Computed values

| Formula | System | Functional | Remark | Final-state Si–O bond length (new bond) [Å] |
|---|---|---|---|---|
| hydroxylated bixbyite In₂O₃(111) with 3.4 bridging OH nm⁻² | reaction O-H* + SiH2Cl2 → O-SiH2Cl* + HCl (first ligand exchange), 1.78 nm² cell | r2SCAN+rVV10 | other bonds change too | 1.57 |